Computed values

| Formula | Symmetry | Theory | Calculated electronic band gap [eV] |
|---|---|---|---|
| Y2Re2O7 | Fd-3m | HSE06 | 2.39 |
| trigonal Nb2Ni3P4 (niobium nickel phosphide) | P-3m1 | r2SCAN | 0.00 |
| orthorhombic AlInMnCrTi4 | Pmm2 | r2SCAN | 0.00 |
| cubic NaFeCr4S8 (sodium iron chromium sulfide) | F-43m | HSE06 | 1.55 |
| Pd2C | P-31m | r2SCAN | 0.00 |
| hexagonal Fe2AlSb (iron aluminum antimonide) | P-6m2 | r2SCAN+rVV10 | 0.00 |
| trigonal ordered InSe0.5S0.5 | P3m1 | G0W0 with spin-orbit coupling | 1.39 |
| monoclinic Fe11Ti4O24 (iron titanium oxide) | Cc | r2SCAN+U | 0.79 |